Simulation summary

- As2Se3 (space group C2/m), Ge on Se's site, on the 4i site with 3 As neighbours at a mean 2.64 Å: HSE06 hybrid DFT distance from the Ge atom to its nearest neighbour, As (charge 0) 2.49 Å, displacement of the Ge atom from the lattice site (charge 0) 0.73 Å, distance from the Ge atom to its nearest neighbour, As (charge -2) 2.49 Å, displacement of the Ge atom from the lattice site (charge -2) 0.14 Å
- aluminum arsenide (AlAs), substitutional Ge on the Al site (Ge_Al): DD-RSH-CAM distance from the Ge atom to its nearest neighbour, As (charge +1) 2.46 Å, displacement of the Ge atom from the lattice site (charge +1) 0.02 Å, distance from the Ge atom to its nearest neighbour, As (charge 0) 2.51 Å, displacement of the Ge atom from the lattice site (charge 0) 0.07 Å, distance from the Ge atom to its nearest neighbour, As (charge -1) 2.49 Å, displacement of the Ge atom from the lattice site (charge -1) 1.41 Å